With r2SCAN meta-GGA, we obtain for Ca2YSn9 (space group P4/mmm) a shear modulus of 25.9 GPa, a Young's modulus of 66.9 GPa, a Poisson ratio of 0.29, a density of 6.52 g/cm³, a hydrostatic bulk modulus of 54.1 GPa and a universal anisotropy index of 0.26.
With r2SCAN meta-GGA, we obtain for La₂Mg₃SiP₆ (space group Pnma, #62) an energy of formation of -1.03 eV per atom.
With r2SCAN meta-GGA, we obtain for TiV₃ (space group Fm3̄m, #225) a site moments (Ti) of -0.09 μB.
Calculations on Ba2ZrTe2S2 (space group I4/mmm) with r2SCAN+rVV10 yield a bulk over shear modulus of 1.88, a longitudinal sound speed of 4.10 km/s, a transverse sound speed of 2.29 km/s, a mean sound speed of 2.55 km/s, a Debye temperature of 240 K and a minimum lattice thermal conductivity of 0.48 W/(m K).
Calculations on AlNbO4 (space group F-43m) with r2SCAN meta-GGA yield an electron density of states mass of 5.5 m_e, an effective density of conduction states at 300 K of 3.3e+20 per cm³, a distance to the next conduction band of 0.45 eV, a hole mass of 2.7 m_e, a hole density of states mass of 14 m_e and an effective density of valence states at 300 K of 1.3e+21 per cm³.
Calculations on Ba₃Bi₂(PO₄)₄ (space group C2/c, #15) with r2SCAN shifted to the HSE06 gap + spin-orbit coupling yield an onset of direct absorption at 1 per μm of 4.76 eV, a calculated onset above band gap of 0.01 eV, an onset of direct absorption at 10 per μm of 5.13 eV, a direct absorption at 589 nm of 0.00 per μm and an efficiency of an ideal solar cell 0.5 μm thick by direct absorption of 0.0 %.
With r2SCAN+rVV10, we obtain for Ca₆Sn₂NS (space group Fm3̄m, #225) an interband ε2 (3 eV) of 10 and an interband ε2 (5 eV) of 4.1.
Calculations on GdAg₃Cl₆ (space group C2, #5) with r2SCAN+rVV10 shifted to the HSE06 gap yield a refractive index at long wavelengths of 1.89, an electronic permittivity of 3.59, a refractive index at 589 nm of 1.93, a birefringence at long wavelengths of 0.023, a birefringence at 589 nm of 0.026 and a Abbe number of 33.
Calculations on Li₂NdErSe₄ (space group P2/m, #10) with r2SCAN meta-GGA (remark: 4f levels left out) yield an energy above hull of 7 meV/atom and a density of 5.59 g/cm³.
With r2SCAN meta-GGA, we obtain for ScCu₅In₇ (space group Imm2, #44) a unscreened plasma energy of free electrons of 4.75 eV, a least unscreened plasma energy over polarisations of 4.45 eV, a lowest plasmon of 12.18 eV, a plasmonic quality −ε1/ε2 at 633 nm of 0.29, a sunlight absorbed by an opaque piece of 31 % and a daylight through a 10 nm film of 10 %.
Calculations on the 121Sb nuclear gamma resonance (NGR) spectrum of Pd₅SiSb (space group P4/mmm, #123) with r2SCAN meta-GGA yield an isomer shift against InSb (Sb) of 0.86 mm/s, a quadrupole coupling (Sb) of -2.20 mm/s, a field gradient Vzz (Sb) of 5.01 ×10²¹ V/m² and a field gradient's asymmetry (Sb) of 0.00.
With r2SCAN+rVV10 shifted to the HSE06 gap, we obtain for C₁₅H₁₂Br₂N₂ (space group P1̄, #2) a refractive index at 589 nm (at 43° from b) of 1.81, a refractive index at 589 nm (at 11° from c) of 1.85 and a refractive index at 589 nm (at 43° from a) of 1.91.
With r2SCAN meta-GGA, we obtain for Hf₆CrRu₅ (space group Immm, #71) a field gradient Vzz (Cr) of 2.69 ×10²¹ V/m², a field gradient's asymmetry (Cr) of 0.12, a quadrupole coupling size (Cr) of 9.75 MHz and a highest NQR line (Cr) of 4.89 MHz.
With r2SCAN meta-GGA, we obtain for Ca₂TeO₅ (space group P2₁/c, #14) a r2SCAN gap without the coupling of 3.40 eV.
With r2SCAN+U, we obtain for Ba₂FeRuO₆ (space group Fm3̄m, #225) a mean electron mass of 2.30 electron masses.
With r2SCAN+rVV10, we obtain for BaAs₂P (space group C2/m, #12) a distance to the next valence band of 0.53 eV.
With r2SCAN meta-GGA, we obtain for Co₂Ni₈Ir (space group C2/m, #12) a volume of 11.0 Å³ per atom.
With r2SCAN meta-GGA, we obtain for CaAu₄In (space group Cmcm, #63) an electrons per atom (filled shells, Au 5d) of 9.7, a band centre from the Fermi level (filled shells, Au 5d) of -4.60 eV, an electrons per atom (filled shells, In 5s) of 1.5, a band centre from the Fermi level (filled shells, In 5s) of -5.43 eV, an electrons per atom (filled shells, In 5p) of 2.2 and a band centre from the Fermi level (filled shells, In 5p) of -3.35 eV.
With r2SCAN meta-GGA, we obtain for CaNiRuGe₂ (space group I4̄m2, #119) a reflectance (450 nm) of 41 %, a reflectance (550 nm) of 44 %, a reflectance (633 nm) of 47 % and a reflectance (650 nm) of 48 %.
With r2SCAN meta-GGA, we obtain for ScMgAu₂Zn₂ (space group P3̄m1, #164) a states at the Fermi level of 0.46 per eV per atom.
Calculations on Sc₃CoPd (space group Fmmm, #69) with r2SCAN meta-GGA yield an interband ε2 (0.5 eV) of 73, an interband ε2 (0.75 eV) of 44, an interband ε2 (1 eV) of 34, an interband ε2 (1.25 eV) of 25, an interband ε2 (1.5 eV) of 22 and an interband ε2 (2 eV) of 16.
Calculations on Cs₂CuFe₃F₁₂ (space group P1̄, #2) with r2SCAN+U yield a net moment of 0.17 μB per atom.
Calculations on CaSn2Sb (space group P4/mmm) with r2SCAN+rVV10 yield a mean Bader basin volume (Ca) of 14.3 Å³, a mean Bader basin volume (Sn) of 29.2 Å³ and a mean Bader basin volume (Sb) of 34.0 Å³.
With r2SCAN meta-GGA, we obtain for AgZn₆Ga (space group R3̄, #148) a mean Bader basin volume (Ag) of 18.6 Å³, a mean Bader basin volume (Zn) of 14.2 Å³ and a mean Bader basin volume (Ga) of 17.2 Å³.